1. reduced-density amorphous InGaZnO4 (ρ = 4.75 g cm⁻³), O atom (bonded to 2 In and 1 Ga; 3.77 Å from the defect) at an O vacancy holding one H (charge -1; as H on metal; the missing O was bonded to 2 In and 1 Zn; nearest metals Zn at 1.8 Å, In at 2.3 Å, In at 2.3 Å, Ga at 3.2 Å and Ga at 3.7 Å): HSE06 on r2SCAN geometries (remark: such values missed their lab check; a learned potential made the glass; metals trap two of the electrons, and in HSE06 such forms are almost never as stable as charge +1) ¹⁷O quadrupolar coupling constant C_Q 4.93 MHz